DFT results

compound & case & theory & remark & adsorption energy for molecular (undissociated) adsorption, negative if favourable [eV] \\
\hline
amorphous SiO2 with 4.1 OH per nm² & MoO2Cl2 adsorbed on a full inhibitor layer of 2,2,6,6-tetramethyl-3,5-heptanedione (enol) (bound by Hthd + OH* → C11H19O2* + H2O; 1.4 per nm²), less one molecule per cell,, 1.45 nm² cell & optB88-vdW//r²SCAN+rVV10 & not checked against measurements; one patch of a glass that a learned potential made; the slab has a lower form & -0.96 \\